Simulation summary

Q: What does PET-MAD-S 1.6 (machine-learned potential) give for Hf2Zr2GaSi (C2)?
A: The bulk modulus is 104 GPa.

Q: What does DFT-HSE06 give for a Sr2Sc2O5(001) slab (C2/m) (11.1 Å slab)?
A: The mean distance to the nearest neighbour is 2.077 Å, the distance between the film's outermost nuclei is 9.920 Å and the shortest distance between two atoms is 1.831 Å.

Task: estimate the DFT-r2SCAN result for a neutral Si vacancy (site 2 of 7) in SnGe4Si7 (P3m1) (36-atom cell, from the pure elements).
Answer: formation energy 1.12 eV

Q: What does PET-OMAD-S (machine-learned potential) give for Ti2TaSi4Ge2 (C2)?
A: The volume is 14.5 Å³ per atom.

Q: What does DFT-PBEsol give for Cd_Cu (next to 2 Co, 6 Cu and 6 Ti) in Ti4CoCu3 (P4mm) (site fraction 1/12)?
A: The substitution energy is 0.54 eV.

Q: What does BLYP give for Ni4CoAu2In3 (Pm)?
A: The density of states within about 0.4 eV of the Fermi level is 0.874 states/eV per atom, the spin polarisation near the Fermi level is -34.90 % and the largest spin moment on one atom is 1.631 μB.

Task: estimate the OFR2 result for W_Nb in SrNbIr (P4/nmm) (site fraction 1/8).
Answer: density of states within about 0.4 eV of the Fermi level 0.783 states/eV per atom

Task: estimate the DFT-r2SCAN result for PtPd4Ni4 (I4/mmm).
Answer: density of states within about 0.4 eV of the Fermi level 1.068 states/eV per atom, spin polarisation near the Fermi level -72.07 % and largest spin moment on one atom 1.006 μB